Calculated properties

Formula & Space group & System & Theory & Remark & Result \\
\hline
amorphous indium zinc oxide with an atomic In:Zn ratio of 1:3 & - & O atom (bonded to 2 In and 2 Zn at 1.95 to 2.16 Å), defect-free, melt-quenched sample 4 & HSE06 on r²SCAN geometries & such values missed their lab check; a learned potential made the glass & quadrupole coupling C_Q of ¹⁷O 3.29 MHz \\
indium and tantalum co-doped tetragonal-phase Hf$_{0.5}$Zr$_{0.5}$O$_{2}$ (P42/nmc), at 12.5% and 12.5% of cation sites, respectively & - & σ = 0, single SQS configuration, Hf$_{12}$Zr$_{12}$In$_{4}$Ta$_{4}$O$_{64}$ & DFT-r2SCAN & the same calculation in r2SCAN+rVV10 missed its lab check; the tetragonal cell is distorted, and is tetragonal only on average; linear only in small fields & mean static permittivity (at fixed strain) 54.4; lowest principal static permittivity (at fixed strain) 18.4; middle principal static permittivity (at fixed strain) 48.4; highest principal static permittivity (at fixed strain) 96.3 \\
an isolated pair of neutral He and Cs atoms & - & lowest electronic state found, head-on collision, by centre-of-mass energy & scalar-relativistic ωB97M-V & not checked against measurements & distance of closest approach (at 1000 eV) 0.2941 Å; distance of closest approach (at 3000 eV) 0.170 Å \\
Si-H bond cleavage in Si(GeH$_{3}$)$_{2}$(OH)-H (a cluster model of SiGe) by F⁻ in aqueous solution & - & explicit solvation by 3 further H2O, 1 mol dm⁻³ etchant, by an associative mechanism & ωB97M-V/C-PCM//B3LYP-D4 & this method missed its lab check; the change with temperature is unreliable; rough, as its top isn't a saddle & log10 of the Eyring rate per bond in s⁻¹ (80 °C, 1 mol/L of etchant) -1.0 \\
aqueous H$_{2}$O$_{2}$/H$_{3}$O⁺ oxidation of the In-P bond in the InP model cluster In(OH)$_{2}$(H$_{2}$O)-PH$_{2}$ & - & 3 additional explicit water molecules, 1 M preassociated etchant, stepwise oxidation & ωB97M-V/SMD//B3LYP-D4 & this method missed its lab check; the change with temperature is unreliable; probably too high, as this functional overestimates saddles with a long O-O bond; the metal has fewer neighbors than in many solids, so may react far more easily than its film; the metal may hold too few waters; ωB97M-V's barriers on metals are below measured ones & Gibbs energy barrier at 80 °C (largest rise from the reactants or any minimum reached first, even off the path) 116.1 kJ/mol; log10 of the Eyring rate per bond in s⁻¹ (80 °C, 1 mol/L of preassociated etchant) -4.3 \\
2-atom W cluster on TiN(111), with a full layer of O in the places of the next N, and H on one O in three & - & lowest-energy structure lying parallel to the surface & r²SCAN+rVV10 & an idealized termination & shortest W-W distance within the cluster 2.17 Å; shortest distance to a surface O atom 2.00 Å; net Bader charge on the cluster 0.87 e; net Hirshfeld spin moment on the cluster 0.6 μB; adhesion energy against the free cluster frozen in this shape (positive if bound) 2.81 eV \\
monoclinic InGaZnO$_{4}$ & P2/m & vanadium atom occupying a gallium lattice site, no cation disorder, net spin moment per supercell 1 μB in charge state +1 and 2 μB in charge state 0 & HISS & - & mass-weighted displacement ΔQ between the charge states (+1/0) 2.99 amu^½ Å; largest displacement of an atom between the charge states (+1/0) 0.30 Å \\
Y-doped polar orthorhombic HfO$_{2}$ (Pca2₁) with Y on 18.8% of cation sites and charge-compensating vacancies on 4.69% of O sites & - & σ = 0, single SQS configuration, Hf$_{26}$Y$_{6}$O$_{61}$ & DFT-r2SCAN & the polar phase is strongly distorted & lattice constant a 5.223 Å; lattice constant b 5.107 Å; lattice constant c 5.133 Å \\
gas-phase reaction SiMe3Cl + HF → SiMe2FCl + CH4 & - & - & ωB97M(2)//PBE0-D3(BJ) & not checked against measurements; the barrier from the reactants' complex may be much higher & activation enthalpy at 298 K (one step, from separated reactants) 140.7 kJ/mol \\
zinc-blende GeSi & - & Ce on Ge's site & DFT-HSE06 & a further charge may be stable; not checked against measurements & highest stable charge 1 e; lowest stable charge -1 e \\
single gas-phase pair of neutral He and Mg atoms & - & different orbitals for different spins, lowest state found & scalar-relativistic r²SCAN & - & net number of unpaired spins (3.25 Å apart) 0.00 \\
H atom transfer from adsorbed MoO(OH)Br$_{2}$ to the Si-terminated Mo$_{3}$Si(110) surface, leaving MoO$_{2}$Br$_{2}$* & - & - & harmonic transition-state theory on RPBE//rev-vdW-DF2 & - & log10 of the forward rate constant in s⁻¹ (200 °C) 0.6; log10 of the forward rate constant in s⁻¹ (300 °C) 2.8; log10 of the forward rate constant in s⁻¹ (400 °C) 4.4; log10 of the backward rate constant in s⁻¹ (300 °C, per site at unit coverages) 3.6 \\
aqueous cleavage of the Si-O bond of Si(C3H7)(OH)2-OSiH3 (a cluster model of a low-k film or a silane's monolayer) by F⁻ & - & explicit solvation by 3 further H2O, 1 mol dm⁻³ etchant, by an associative mechanism & LC-ωPBE-D3(BJ)/SMD//B3LYP-D4 & this method missed its lab check & Gibbs energy of the reactant complex relative to the separated reactants (25 °C) 27.2 kJ/mol; Gibbs energy of the first transition state relative to the separated reactants (Si-F forms, 25 °C) 69.2 kJ/mol; Gibbs energy of the intermediate relative to the separated reactants (adduct, 25 °C) 55.3 kJ/mol; Gibbs energy of the second transition state relative to the separated reactants (Si-O breaks, 25 °C) 77.0 kJ/mol; Gibbs energy of the product complex relative to the separated reactants (25 °C) 44.0 kJ/mol \\
electron-impact dissociative attachment of HfHCl gas forming HfH and Cl⁻ & - & - & B2GP-PLYP-D3(BJ)//ωB97X-D3(BJ) & not checked against measurements & thermochemical threshold energy at 0 K 1.70 eV \\
polar orthorhombic HfO$_{2}$ (space group 29) with a cation-site Si fraction of 6.25% & - & (001) film, -2% biaxial strain, Hf$_{30}$Si$_{2}$O$_{64}$ SQS cell, homogeneous polarization switching with polar and spacer layers interchanged & DFT (LDA) & not checked against measurements & switching barrier 53.3 meV per formula unit; energy of the reversed state relative to the start, with the dopants left in place 0.0 meV per formula unit; spontaneous polarization (half the charge switched along c) 53.8 μC/cm² \\
amorphous In-Ga-Zn oxide (In:Ga:Zn = 1:1:2) & - & H atom (neighbours Ga at 1.66 Å (which has 3 O), Zn at 1.83 Å (3 O), In at 2.20 Å (5 O); nearest O at 2.65 and 2.66 Å) at an O vacancy holding one H (charge 0; as H on metal; the missing O was bonded to 1 In, 1 Ga and 2 Zn; nearest metals Zn at 1.9 Å, Ga at 2.0 Å, In at 2.1 Å, Zn at 2.3 Å and Zn at 3.4 Å) & LAK on r²SCAN geometries & not checked against measurements; a learned potential made the glass; it may ionize in a larger cell; this form is never the stable one in HSE06 & isotropic ¹H hyperfine coupling 6 MHz; principal ¹H hyperfine value (smallest in size) 5.1 MHz; principal ¹H hyperfine value (middle in size) 5.6 MHz; principal ¹H hyperfine value (largest in size) 7.4 MHz \\